| Compound | Space group | System | Method | Remark | Formation energy from the elements [eV/atom] | measured |
|---|---|---|---|---|---|---|
| rutile-type SiO₂ | - | - | PBEsol | - | -2.8 | formation enthalpy = -874.4 kJ/mol (stishovite, 298 K) |
| Hf₂RuSi₂ | C2/m, #12 | - | r2SCAN | - | -0.9 | - |
| 4H-BaRuO₃ | - | - | r2SCAN | - | -2.1 | - |
| Ir₆Rh₆Ti₃Al | Fmm2, #42 | - | r2SCAN | - | -0.7 | - |
| Fe4Co3Ni9 | R-3m | - | HSE06 | - | -0.2 | - |
| LaAuAgGe₂ | I4̄m2, #119 | - | HSE06 | - | -0.6 | - |
| Cs4Zn3CdAs4 | I-42m | - | HSE06 | - | -0.5 | - |
| Bi₃Te₂Se₂ | C2/m, #12 | - | PBEsol | - | -0.2 | - |
| ScZrZn₂ | Cmcm, #63 | - | PET-OMAD-S (machine-learned potential) | - | -0.3 | - |
| CrMnRuSb | F-43m | - | r2SCAN | doubtful: it includes the strain energy of another functional's geometry | 0.1 | - |
| BaSrIn₄P₄ | P2/m, #10 | - | LDA | - | -0.6 | - |
| Hg6Te5Se | Pm | - | r2SCAN | - | -0.2 | - |
| Hf₄Zr₃Ti₃Rh₂ | R3̄m, #166 | - | WC | doubtful: it includes the strain energy of another functional's geometry | -0.3 | - |
| Ti₂WCo₃Ge₃ | Amm2, #38 | - | PET-OMat-S (machine-learned potential) | - | -0.4 | - |
| RuNiSi | Pnma, #62 | - | HSE06 | - | -0.6 | - |
| Sr₂SnS₃ | C2/c, #15 | - | LAK | doubtful: it includes the strain energy of another functional's geometry | -1.8 | - |
| MnFe₅Ni₆ | C2/m, #12 | - | PBEsol | - | 0.0 | - |
| NbPtPd₄ | Cmmm, #65 | - | OFR2 | doubtful: it includes the strain energy of another functional's geometry | -0.4 | - |
| Mo₆Ag | Fmmm, #69 | - | r2SCAN+D3(BJ)-ATM | - | 0.1 | - |
| Ir₇NiSn₄ | C2/m, #12 | - | SevenNet-l3i5 (machine-learned potential) | - | 0.0 | - |
| Ti₂Se₃ | R3̄c, #167 | - | PBEsol | - | -1.2 | - |
| ZrTi₂Sn₂S₁₀ | C2/m, #12 | 2D sheet, 1L | MACE-MPA-0+D3(BJ) (machine-learned potential) | - | -0.9 | - |
| In₂GaAl₂As₅ | Imm2, #44 | - | PBEsol | - | -0.3 | - |
| BeZnSnGeP₄ | I4̄, #82 | - | PBEsol | - | -0.2 | - |